HfNbSi2C4 [P3m1], +1.5% uniaxial strain along [0001]; DFT (LDA); density of states within about 0.4 eV of the Fermi level: 0.269 states/eV per atom
Ta2Si3C5 [I-4m2]; DFT-PBEsol; volume: 11.9 Å³ per atom